Simulation summary

- tetragonal CoMnNi6 [No. 123], shear strain of +1.5% between the [100] and [001] directions: PBE average DOS within approximately ±0.2 eV of the Fermi level 1.171 states/eV per atom, spin polarisation of the electronic states near the Fermi level -64.24 %, maximum spin magnetic moment on a single atom 3.389 μB, ΔE vs. the undeformed cell 1.024 meV per atom, τ_shear 1.949 GPa